| Compound | Case | Method | Remark | Result |
|---|---|---|---|---|
| wurtzite GaN with 8.33% In on the cation sublattice | stress-free, one quasi-random Ga44In4N48 cell, single domain | PBEsol | the same calculation in r2SCAN+rVV10 missed its lab check | piezoelectric coefficient d33 3.0 pm/V; piezoelectric coefficient d31 -1.6 pm/V; piezoelectric coefficient d15 -3.5 pm/V; effective thin-film piezoelectric constant d33,f, clamped in plane, along c 2.19 pm/V |
| wurtzite GaN with Zn on 16.7% of the cation sites and Ge on 16.7% of the cation sites | stress-free, one quasi-random Ga32Zn8Ge8N48 cell, single domain | HSE06 | the same calculation in r2SCAN+rVV10 missed its lab check | piezoelectric coefficient d33 2.5 pm/V; piezoelectric coefficient d31 -1.3 pm/V; piezoelectric coefficient d15 -2.9 pm/V; effective thin-film piezoelectric constant d33,f, clamped in plane, along c 1.80 pm/V |
| lanthanum- and yttrium-doped Pca2_1 Hf0.5Zr0.5O2 with the two dopants on 3.12% and 3.12% of the cation sites respectively and 1.56% of the O sites vacant for charge compensation | stress-free, one quasi-random Hf15Zr15LaYO63 cell, single domain, axis 1 the long one and 3 along the polarization as counted from fluorite | PBEsol | not checked against measurements | piezoelectric coefficient d33 -2.6 pm/V; piezoelectric coefficient d31 -1.7 pm/V; piezoelectric coefficient d32 -3.1 pm/V; piezoelectric coefficient d15 -2.6 pm/V; piezoelectric coefficient d24 8.2 pm/V; effective thin-film piezoelectric constant d33,f, clamped in plane, along c -4.20 pm/V |
| wurtzite Al0.75Sc0.25N with 8.33% Gd on the cation sublattice | stress-free, one quasi-random Al32Sc12Gd4N48 cell, single domain | r2SCAN+rVV10 | this method missed its lab check | piezoelectric coefficient d33 17.5 pm/V; piezoelectric coefficient d31 -6.7 pm/V; piezoelectric coefficient d15 -3.5 pm/V; effective thin-film piezoelectric constant d33,f, clamped in plane, along c 10.09 pm/V |
| wurtzite ZnO with 16.7% Li and 16.7% In on the cation sublattice | stress-free, one quasi-random Zn32Li8In8O48 cell, single domain | PBEsol | the same calculation in r2SCAN+rVV10 missed its lab check; the gap is narrow, which makes responses unsure | piezoelectric coefficient d33 35.3 pm/V; piezoelectric coefficient d31 -14.9 pm/V; piezoelectric coefficient d15 -16.0 pm/V; effective thin-film piezoelectric constant d33,f, clamped in plane, along c 15.50 pm/V |
| polar orthorhombic (Pca21) Hf0.5Zr0.5O2 with Ba on 6.25% of the cation sites and Ta on 12.5% of the cation sites | stress-free, one quasi-random Hf13Zr13Ta4Ba2O64 cell, single domain, axis 1 the long one and 3 along the polarization as counted from fluorite | LDA | not checked against measurements | piezoelectric coefficient d33 -2.4 pm/V; piezoelectric coefficient d31 -2.1 pm/V; piezoelectric coefficient d32 -3.7 pm/V; piezoelectric coefficient d15 -2.3 pm/V; piezoelectric coefficient d24 7.5 pm/V; effective thin-film piezoelectric constant d33,f, clamped in plane, along c -4.47 pm/V |
| wurtzite AlN co-doped with 2.08% C and 2.08% O on the anion sublattice | stress-free, Al48CN46O cell, single domain | LDA | the same calculation in r2SCAN+rVV10 missed its lab check | piezoelectric coefficient d33 5.8 pm/V; piezoelectric coefficient d31 -2.5 pm/V; piezoelectric coefficient d15 -3.0 pm/V; effective thin-film piezoelectric constant d33,f, clamped in plane, along c 4.24 pm/V |
| cation-deficient wurtzite Al0.75Sc0.25N with 2.08% of cation sites vacant to compensate O on 6.25% of anion sites | stress-free, one quasi-random Al35Sc12N45O3 cell, single domain | r2SCAN | the same calculation in r2SCAN+rVV10 missed its lab check | piezoelectric coefficient d33 12.0 pm/V; piezoelectric coefficient d31 -4.5 pm/V; piezoelectric coefficient d15 -2.5 pm/V; effective thin-film piezoelectric constant d33,f, clamped in plane, along c 7.81 pm/V |
| lanthanum- and titanium-doped Pca2_1 ZrO2 with the two dopants on 6.25% and 3.12% of the cation sites respectively and 1.56% of the O sites vacant for charge compensation | stress-free, one quasi-random Zr29La2TiO63 cell, single domain, axis 1 the long one and 3 along the polarization as counted from fluorite | HSE06 | not checked against measurements | piezoelectric coefficient d33 -1.8 pm/V; piezoelectric coefficient d31 -6.7 pm/V; piezoelectric coefficient d32 -2.9 pm/V; piezoelectric coefficient d15 -7.0 pm/V; piezoelectric coefficient d24 7.8 pm/V; effective thin-film piezoelectric constant d33,f, clamped in plane, along c -4.20 pm/V |
| polar orthorhombic (Pca21) Hf0.5Zr0.5O2 with Co on 6.25% of the cation sites and compensating vacancies on 3.12% of the O sites | stress-free, one quasi-random Hf15Zr15Co2O62 cell, single domain, axis 1 the long one and 3 along the polarization as counted from fluorite | r2SCAN | not checked against measurements | piezoelectric coefficient d33 -0.8 pm/V; piezoelectric coefficient d31 -1.7 pm/V; piezoelectric coefficient d32 -2.3 pm/V; piezoelectric coefficient d15 -0.1 pm/V; piezoelectric coefficient d24 8.0 pm/V; effective thin-film piezoelectric constant d33,f, clamped in plane, along c -2.03 pm/V |
| wurtzite Ga0.75Sc0.25N with 12.5% La on the cation sublattice | stress-free, one quasi-random Ga30Sc12La6N48 cell, single domain | HSE06 | the same calculation in r2SCAN+rVV10 missed its lab check | piezoelectric coefficient d33 14.7 pm/V; piezoelectric coefficient d31 -6.1 pm/V; piezoelectric coefficient d15 -4.9 pm/V; effective thin-film piezoelectric constant d33,f, clamped in plane, along c 8.42 pm/V |
| hexagonal wurtzite Al0.75Sc0.25N with 8.33% anion-site P doping | stress-free, one quasi-random Al36Sc12P4N44 cell, single domain | r2SCAN+rVV10 | this method missed its lab check | piezoelectric coefficient d33 12.8 pm/V; piezoelectric coefficient d31 -4.4 pm/V; piezoelectric coefficient d15 -2.2 pm/V; effective thin-film piezoelectric constant d33,f, clamped in plane, along c 8.81 pm/V |